Computed values

When the potassium copper fluoride KCuF4 (space group I4/mcm) is calculated with DD-r²SCANH with spin-orbit coupling, the calculated Eg is 7.63 eV.
We ran HSEsol on Al4AsP3 (space group Pm) and found that its calculated Eg is 2.36 eV.
We ran DD-r²SCANH with spin-orbit coupling on NaSbSe2 (space group P21/c) and found that its calculated Eg is 1.64 eV. Experiment gives NaSbSe2 (Fm-3m) a band gap of 1.3 eV (298 K, approximate).
When Tl3TmTe6 (space group C2/m) is calculated with HSE06 hybrid DFT (remark: 4f levels left out), the calculated Eg is 0.00 eV.
When Cs2HgSnTe4 (space group I-42m) is calculated with HSE06 hybrid DFT, the calculated Eg is 1.34 eV.
When intermetallic Sc3RhPt2Sn3 (space group P-62m) is calculated with r2SCAN meta-GGA, the calculated Eg is 0.00 eV.
We ran r²SCAN+rVV10 on NaBeAsO4 (space group R-3m) and found that its calculated Eg is 4.35 eV.
We ran DFT (PBE) on the lithium copper selenide LiCuSe (space group P63mc) and found that its calculated Eg is 0.33 eV.
When SnICl (space group Pnma) is calculated with r²SCAN+rVV10, the calculated Eg is 2.62 eV.
When RbMnIO6 (space group P312) is calculated with HSE06 hybrid DFT, the calculated Eg is 4.11 eV.
When La3BN4 (space group Pnma) is calculated with r²SCANh, the calculated Eg is 1.29 eV.
We ran HSE06 hybrid DFT on tungsten(IV) selenide (WSe2) (space group P63/mmc) and found that its calculated Eg is 1.69 eV. Experiment gives WSe2 (phase not stated) a band gap of 1.2 eV (layer-type structure).
When the manganese molybdenum bromide MnMoBr6 (space group R-3) is calculated with r²SCAN+U+rVV10, the calculated Eg is 0.00 eV.
When vacancy-ordered double perovskite Cs2PdI6 is calculated with HSE06 hybrid DFT, the calculated Eg is 0.71 eV.
We ran r2SCAN meta-GGA on Co16C (space group Im-3m) and found that its calculated Eg is 0.00 eV.
When Cs2SnI2Cl4 (space group I4/mmm) is calculated with DD-r²SCANH with spin-orbit coupling, the calculated Eg is 3.12 eV.
When the barium palladium telluride BaPdTe (space group P63mc) is calculated with DFT (PBE), the calculated Eg is 0.08 eV.
When the cesium lead fluoride Cs5Pb3F15 (space group P63mc) is calculated with HSE06 hybrid DFT, the calculated Eg is 3.12 eV.
When BaFeSi2O6 (space group I4/mmm) is calculated with r²SCAN+rVV10, the calculated Eg is 2.06 eV.
When the yttrium molybdenum oxide YMoO4 (space group P-1) is calculated with r²SCANh, the calculated Eg is 1.76 eV.
We ran HSE06 hybrid DFT on bismuth sesquioxide (Bi2O3) (space group P42/mnm) and found that its calculated Eg is 1.76 eV. Experimentally, Bi2O3 (α, monoclinic, P21/c) has a band gap of 2.85 eV.
We ran PBE0 on the sodium gold antimonide NaAuSb (space group Pnma) and found that its calculated Eg is 0.00 eV.
We ran HSE06 hybrid DFT on the cesium bismuth hafnium oxide CsBiHf2O6 (space group Pmm2) and found that its calculated Eg is 4.82 eV.
When the sodium magnesium niobium oxide Na3MgNbO5 (space group C2/c) is calculated with HSE06 hybrid DFT, the calculated Eg is 5.32 eV.